DFT results

BaMgBiF (space group P4/nmm, No. 129), (101) surface, Bi termination above MgF, from the bulk band edges
functional: HSE06
electron affinity: 3.14 eV